crystal & symmetry & system & method & remark & highest phonon wavenumber at q = 0 (without LO–TO splitting) [cm^-1] \\
\hline
Al$_{3}$As$_{2}$Sb & P3m1 & (0001)-plane biaxial strain: +0.5% & r2SCAN meta-GGA & without LO-TO splitting & 377 \\